* HgTe in P3₂21: PBE0 calculated VBM–CBM gap 1.75 eV [observed: HgTe (zincblende, F-43m): band gap = 0.0 eV (298 K, zero-gap, direct)]
* IrPt2Ni5Si8 in Pm: DFT-PBEsol DOS within ~0.4 eV of EF 0.263 states/eV per atom
* Li₂ZnSnSe₄ in I4̄, +2% biaxial strain in the (001) plane, other dimensions held: DFT-PBE electron effective mass m* 0.26 mₑ
* Ge₃C in P3m1: DFT (LDA) lowest optical-branch frequency at the BZ center (negative for an imaginary mode) 54.59 1/cm
* ordered Hf₀.₅Ti₀.₅Ge in Pmn2₁, on the lattice of HfTiSi2: DFT-PBEsol DOS within ~0.2 eV of EF 0.244 states/eV per atom
* MgCdZnO₃ in Imm2, +3% uniaxial strain along [100]: DFT-PBE (remark: without LO-TO splitting) highest phonon wavenumber at q = 0 (without LO–TO splitting) 514 1/cm
* kyawthuite (BiSbO₄): DFT-PBEsol shortest O–neighbor distance in the first coordination shell 1.968 Å, longest O bond length in the first coordination shell 2.313 Å
* ordered Zr₀.₂₅Ti₀.₇₅Si in Pm: DFT-PBEsol calculated VBM–CBM gap 0.00 eV
* SnPtS₂Se₂, two-dimensional structure: RPBE electron effective mass m* 0.53 mₑ
* AgCu₂Al₃ in Fmm2: DFT-r2SCAN lattice parameter a 4.726 Å, lattice parameter b 8.898 Å, unit-cell parameter c 8.411 Å, ρ 5.933 g/cc, mean nearest-neighbour distance 2.503 Å, shortest Cu–neighbor distance in the first coordination shell 2.363 Å
* CdTiO₃ in Imma: DFT (LDA) (remark: doubtful) electron effective mass m* 0.73 mₑ
* Bi₂SSeTe in R3m: DFT (LDA) electron effective mass m* 0.13 mₑ